DFT results

With r²SCAN+U, we obtain for ScMoO2 [C2/c] a conduction-band effective mass of 0.19 m₀.

Calculations on EuCO3 [Pnma, orthorhombic] with r²SCAN yield a conduction-band effective mass of 1.10 m₀.

With r²SCAN+rVV10, we obtain for FrHo5S8 [C2/m, monoclinic] a conduction-band effective mass of 0.61 m₀.

Calculations on CsBiSnTe3 [P2_1/m, monoclinic] with r²SCAN+rVV10 yield a conduction-band effective mass of 0.34 m₀.

With r²SCAN, we obtain for Ti-umbite (K2TiSi3O9·H2O) a conduction-band effective mass of 15.00 m₀.

With r²SCAN, we obtain for K2PdH2F8 [P2_1/c, monoclinic] a conduction-band effective mass of 14.00 m₀.

Calculations on ordered K0.5Na1.5SeO3 [P-3, trigonal] with r²SCAN yield a conduction-band effective mass of 1.30 m₀.

Calculations on RbAg2F7 [C2/c, monoclinic] with r²SCAN yield a conduction-band effective mass of 3.90 m₀.

With r²SCAN, we obtain for KTlRhF6 [P312] a conduction-band effective mass of 13.00 m₀.

With r²SCAN+rVV10, we obtain for Sr2GeS4 [Pnma, orthorhombic] a conduction-band effective mass of 0.56 m₀.

With r²SCAN+U, we obtain for Ac3Be2CrO8 [P-3m1] a conduction-band effective mass of 9.30 m₀.

Calculations on BaPbHgO2I2 [Cm, monoclinic] with r²SCAN+rVV10 yield a conduction-band effective mass of 0.83 m₀.

Calculations on Nd2Ta2O7Cl2 [C2/m] with r²SCAN yield a conduction-band effective mass of 3.10 m₀.

With r²SCAN, we obtain for BaHf(AsO4)2 [C2/m, monoclinic] a conduction-band effective mass of 0.72 m₀.

Calculations on NaIr(SO4)2 [C2/m, monoclinic] with r²SCAN yield a conduction-band effective mass of 1.90 m₀.

With r²SCAN+rVV10, we obtain for Ba2ErCl7 [P2_1/c, monoclinic] a conduction-band effective mass of 6.50 m₀.